Computed values

| formula | symmetry | case | theory | result |
|---|---|---|---|---|
| InNaSb | P-3m1, no. 164 | start: HSE06 | G0W0@HSE06 with spin-orbit coupling | G0W0 class margin 0.06 eV; signed inversion gap at the G0W0 level (negative when bands are inverted) -0.06 eV; persistent inversion energy in the single-shot GW approximation -0.06 eV |
| BeCl4Li2 | Pmn2_1, no. 31 | - | r2SCAN0 | average volume per atom 20.8 Å³/atom |
| NiO5SiTi | Pnma, no. 62 | - | DFT-r2SCAN | highest magnetic moment on any atom 1.65 μ_B; magnetic polarization J 0.00 T; energy change from FM to the most stable non-FM ordering -4 meV per magnetic atom |
| La3Al5 | P63/mmc | - | a learned potential, on a structure that the potential relaxed and DFT didn't | volume after relaxation with a machine-learning interatomic potential instead of DFT 24.15 Å³/atom; ΔEf with both energy and relaxation from an ML potential instead of DFT -0.403 eV per atom; ML-potential decomposition energy (negative if stable, structure relaxed by the potential and not by DFT) 109 meV/atom |
| Cs3InMgSn3 | Pmn2_1, no. 31 | - | DFT-r2SCAN | magnetic moment 0.00 μB/atom |
| GaMn8Ti7 | R3m, no. 160 | - | DFT-r2SCAN | magnetic moment 0.46 μB/atom |
| FeNi4SiTe2 | R3m, no. 160 | - | DFT-r2SCAN | highest magnetic moment on any atom 3.20 μ_B; magnetic polarization J 0.00 T; magnitude of the spin polarisation P at the Fermi energy 0.00 %; energy change from FM to the most stable non-FM ordering -109 meV per magnetic atom |
| G-phase Co16Si7Ti6 | - | (100) slab | DFT-r2SCAN | surface energy σ 2.48 J/m² |